Simulation summary

Within rev-vdW-DF2, an ordered monolayer of the sulfonic acid C18H38O3S (R-SO3H → RSO3* + H*, R = octadecyl, H* on a surface anion) on bare Cu2O(111) (4.84 molecules per nm², 3 per cell) (remark: a non-stoichiometric surface may be more stable; not every molecule is bonded to the surface; protons moved, so the layer isn't quite the equation's product; includes a rearrangement of the surface) is found to have a number of gauche defects in the tails of 0 per cell, a mean number of surface anchoring bonds of 0.67 per molecule and an average O–Cu bond length (molecule–surface) of 1.89 Å.

Hf0.5Zr0.5O2:Yb (18.8 cat%) in the monoclinic P21/c phase with compensating V_O on 4.69% of sites (zero stress, one Hf13Zr13Yb6O61 special quasirandom structure (SQS)) was studied in r2SCAN+rVV10 (remark: not checked against measurements; the monoclinic phase is strongly distorted), where its ε_∞ (mean) equals 4.50.

Within PBE0-D3(BJ)//ωB97X-D3(BJ), the gas-phase dissociative electron attachment e⁻ + BMeCl2 → BCl2 + CH3⁻ (remark: not checked against measurements) is found to have a 0 K thermochemical limit for the reaction of 4.48 eV.

the gas-phase dissociative ionization e⁻ + CHF2CF2CHF2 → CHF2CF2CHF⁺ + F + 2 e⁻ (parent molecule: 1,1,2,2,3,3-hexafluoropropane) was studied in r2SCAN-D4//ωB97X-D3(BJ), where its 0 K thermochemical limit for the reaction equals 14.05 eV.

The reaction [C6H6N]* + HfCl4 → Cl* + [C6H6N]HfCl3 at a full inhibitor layer of aniline (bound by aniline + OH* → C6H6N* + H2O; 2.7 per nm²), less one molecule per cell, on amorphous MoO3 with an OH density of 4.1 nm⁻², as a model of native Mo oxide (1.46 nm² periodic slab model) was studied in r2SCAN+rVV10 (remark: not checked against measurements; a structure isn't fully relaxed; one patch of a glass that a learned potential made), where its reaction energy to the fully separated products, referenced to the separated reactants equals 1.03 eV.

Within LAK on r2SCAN geometries, an O atom (bonded to 3 Ga at 1.87 to 1.96 Å) in amorphous Ga2O3 (a-Ga2O3) (pristine, quenched model 3) (remark: such values missed their lab check; a learned potential made the glass) is found to have a ¹⁷O QCC (C_Q) of 4.27 MHz.

Al(C2H5)Cl2 adsorbed on the Al/Ni termination of NiAl(110) was studied in detailed balance with unit sticking on r2SCAN+rVV10//rev-vdW-DF2 (remark: the same calculation in rev-vdW-DF2 missed its lab check on binding energies), where its log10(k_d/s⁻¹) for desorption at 200 °C equals -0.9, its log10(k_d/s⁻¹) for desorption at 300 °C equals 2.2 and its log10(k_d/s⁻¹) for desorption at 400 °C equals 4.4.

Within r2SCAN+rVV10//rev-vdW-DF2, the reaction Ru(Me-amd)2* → Ru(Me-amd)* + Me-amd* on Ru/Si-terminated CsCl-type RuSi(110) (Me-amd: N,N'-dimethylacetamidinate) (remark: the same calculation in rev-vdW-DF2 missed its lab check; the barrier may be far too high, as the path may not begin at the reactant's lowest pose) is found to have an energy barrier for the surface reaction from the adsorbed initial state of 1.16 eV.

Within HSE06, an interstitial O2 molecule in amorphous InGaZnO4 (cooled at 3 K/ps) (remark: a learned potential made the glass; not checked against measurements, and a related check on crystals missed) is found to have a standard deviation of the (0/-2) charge transition level across sites adjacent to voids of 0.20 eV, a standard deviation of the (0/-1) charge transition level across sites adjacent to voids of 0.24 eV and a standard deviation of the (-1/-2) charge transition level across sites adjacent to voids of 0.23 eV.

Within B2GP-PLYP-D3(BJ)//ωB97X-D3(BJ), the gas-phase dissociation GaH2(OiPr) → GaH2 + OiPr (remark: not checked against measurements) is found to have a dissociation energy at 0 K of 4.18 eV.

Within ωB97M-V without VV10//ωB97X-D3(BJ), gaseous TaF (name: tantalum monofluoride) (remark: not checked against measurements) is found to have an orientationally averaged static electronic polarizability of 10.8 Å^3.

Within HSE06, wurtzite-structure AlN containing 16.7 at.% beryllium and 16.7 at.% silicon relative to total cations (zero stress, one Al32Be8Si8N48 special quasirandom structure (SQS)) (remark: not checked against measurements) is found to have a unit-cell dimension a of 3.039 Å and a c-axis length of 4.865 Å.

The reaction O-H* + O-TaCl4* → (O)2TaCl3* + HCl (later ligand exchange; following O-H* + TaCl5 → O-TaCl4* + HCl; the grafted Ta is bonded to one O and one OH of the surface) on a-SiO2 with 4.1 OH/nm² (1.45 nm² simulation cell) was studied in rev-vdW-DF2//r2SCAN+rVV10 (remark: r2SCAN+rVV10 missed its lab check on barriers; a higher saddle may lie on the way; one patch of a glass that a learned potential made; the saddle may be that of another motion), where its forward reaction barrier, E_a,fwd equals 0.46 eV, its backward barrier from the adsorbed products equals 0.08 eV and its overall activation energy, largest rise from any state to a later one, with desorption included equals 0.75 eV.

Within rev-vdW-DF2//r2SCAN+rVV10, the reaction 2 N(surface) + 3/2 O2(g) → 3 O(surface) + N2(g) on initially bare β-Si3N4(10-10), after replacing 2 N by 3 O at 4.5 places per nm² (1.32 nm² cell) (remark: not checked against measurements; a rebuilt layer, which a real surface needn't reach; the slab may be too thin) is found to have an integral reaction energy at this coverage, averaged from zero coverage of -11.73 eV.

Within BEEF-vdW on rev-vdW-DF2 geometries, an ordered monolayer of the phosphonic acid C11H25O3P (R-PO(OH)2 → RPO3H* + H*, R = undecyl, H* on a surface anion) on clean monoclinic WO3(001) (molecules packed at 3.69 per nm², 2 to a cell) (remark: not checked against measurements; protons moved, so the layer isn't quite the equation's product) is found to have an average reaction energy per adsorbate (uncoated surface and gas as reference, negative = favourable) of -1.95 eV.

H2PO4⁻ attack on a Si(OSiH3)F2-OSiH3 cluster representing SiO2 with Si–O bond rupture in aqueous medium (with 3 extra explicit water molecules and 1 M etchant, via an associative route other than the lowest route identified) was studied in LC-ωPBE-D3(BJ)/SMD//B3LYP-D4 (remark: this method missed its lab check), where its effective activation Gibbs energy at 25 °C (maximum rise above the lowest preceding minimum, reactants included) equals 42.4 kJ mol⁻¹.

Within HSE06 ΔSCF, an In atom (bonded to 4 O at 2.07 to 2.25 Å; 2.3 Å from the defect's centre; 5.9 Å into the amorphous InGaZnO4 from the interface) at an O vacancy (charge +2; 6.4 Å into the amorphous InGaZnO4 from the interface) in a stack of amorphous Al2O3 on amorphous InGaZnO4 (remark: atoms' shifts narrowly missed their lab check; one small model of the interface; includes a wider rearrangement of the stack; atoms move off their sites; the defect has rebonded away from its first site) is found to have an In 3d core-level shift (CLS) referenced to the same atom in the defect-free cell of 0.93 eV.

titanium- and carbon-doped cubic rocksalt Al0.67Sc0.33N (2.08% of cation sites and 2.08% of anion sites, respectively) (zero stress, one Al31Sc16TiCN47 special quasirandom structure (SQS)) was studied in PBEsol (remark: the same calculation in HSE06 missed its lab check), where its calculated bandgap energy (counting any defect levels) equals 0.84 eV.

Within optB88-vdW//rev-vdW-DF2, the reaction HCOOH* + Cl* → HCOO* + HCl* on Mo(110) precovered with 5.3 Cl per nm² (1.12 nm² cell) (remark: the same calculation in rev-vdW-DF2 missed its lab check on clean surfaces' barriers; an adsorbed state may be short-lived; the layer rearranges into a higher form than its reference, and a lower one may exist; only an estimate, as no saddle converged) is found to have an activation barrier for the back reaction starting from separately adsorbed products of 0.38 eV.

Mo on W's site in amorphous W50Si20N30 (mean over sites) was studied in r²SCAN (remark: not checked against measurements; a learned potential made the glass), where its substitution energy relative to bulk Mo and bulk W equals -0.32 eV.

Within PBE0-D3(BJ)//ωB97X-D3(BJ), the gas-phase dissociative electron attachment e⁻ + Me-amd → CH3NCNCH3 + CH3⁻ (parent molecule: the neutral radical of the N,N'-dimethylacetamidinato ligand) (remark: not checked against measurements) is found to have a 0 K thermochemical limit for the reaction of 1.28 eV.

a free-standing HfO2 slab (parent phase: antipolar orthorhombic Pbca, orientation: (100), cation layers: 6) (1 O replaced with 1 NH per face per 26 Å² surface unit cell, indices based on a 10.0 × 5.2 × 5.0 Å unit cell) was studied in r2SCAN+rVV10 (remark: not checked against measurements), where its average Bader charge on the cations of cation plane 1, counting inwards from the surface (mean of the two sides) equals 2.56 e, its average Bader charge on the cations of cation plane 2, counting inwards from the surface (mean of the two sides) equals 2.65 e and its average Bader charge on the cations of cation plane 3, counting inwards from the surface (mean of the two sides) equals 2.66 e.

Within DD-PBE0, one F atom replacing one O atom in amorphous Ga-Zn oxide (Ga:Zn atomic ratio 5:1) (O site, d(Ga–O) = 1.82, 1.84, 1.95 Å in the defect-free cell) (remark: a learned potential made the glass; not checked against measurements; one site in one model; may include the glass's own relaxation; the ion has left its site, so it's more like an interstitial near a neutral vacancy) is found to have a (+1/-1) charge transition level below the CBM of 0.66 eV.

Within HSE06 (relaxed in HSE06), the nitrogen-on-oxygen substitutional defect in amorphous indium-gallium-zinc oxide (In:Ga:Zn molar ratio of 4:2:3) (on O site, pre-defect bond distances to Zn/In/In = 1.90/2.05/2.19 Å) (remark: a learned potential made the glass; not checked against measurements, and a related check on crystals missed; one site in one model; may include the glass's own relaxation) is found to have a (+1/0) charge transition level below the CBM of 0.45 eV, a (0/-1) charge transition level below the CBM of 0.69 eV, a (+1/-1) charge transition level above the VBM of 1.77 eV, a (+1/0) charge transition level above the VBM of 1.88 eV and a (0/-1) charge transition level above the VBM of 1.65 eV.